Calculated properties

With r2SCAN+rVV10, we obtain for the etch step F2(g) → F (on 1 O) + F (on 1 W) (F2 breaking its F-F bond) on clean m-WO3(001) (cell area 1.08 nm²) a F-F distance at the transition state (a bond that the reaction breaks) of 1.60 Å and a lower bound on the transition state's imaginary frequency of 119 cm-1.